Calculated properties

With PET-MAD-S 1.6 (machine-learned potential), we obtain for hcp Hf [P63/mmc] (remark: without LO-TO splitting) a highest optical phonon frequency at Γ of 110 cm^-1.
With r²SCAN, we obtain for CuCsTe [#194] (remark: without LO-TO splitting) a highest optical phonon frequency at Γ of 171 cm^-1.
With GFN1-xTB (tight binding), we obtain for titanium diselenide [#60] (remark: doubtful: it relaxed to a cell whose proportions differ from the given one's by over 8%; without LO-TO splitting) a highest optical phonon frequency at Γ of 260 cm^-1.
With GGA-PBEsol, we obtain for Ga₃RhY₃Si₂ [#189] (remark: without LO-TO splitting) a highest optical phonon frequency at Γ of 313 cm^-1.